[r2SCAN] tetragonal (P42/nmc) ZrO2 with Al on 6.25% of the cation sites and compensating vacancies on 1.56% of the O sites, clamped to the polar phase's (001) plane at -1% biaxial strain, in its own lowest orientation, one quasi-random Zr30Al2O63 cell (remark: not checked against measurements): shortest edge of the pseudocubic cell = 5.004 Å, middle edge of the pseudocubic cell = 5.100 Å, longest edge of the pseudocubic cell = 5.223 Å
[r²SCAN+rVV10] O-deficient, Y-doped monoclinic Hf0.5Zr0.5O2 (P21/c), 6.25% of cation sites holding Y and 1.56% of O sites empty for charge neutrality, Hf15Zr15Y2O63 SQS supercell, one configuration, matched to the polar phase's (001) plane at +3% biaxial strain, own lowest-energy orientation (remark: not checked against measurements): shortest edge of the pseudocubic cell = 5.123 Å, middle edge of the pseudocubic cell = 5.207 Å, longest edge of the pseudocubic cell = 5.420 Å